First-principles data

hexagonal Hf6RhIn2 (space group P-62m, No. 189) by SevenNet-0 (machine-learned potential) => lowest optical phonon at the zone centre (negative if imaginary) 40.74 cm⁻¹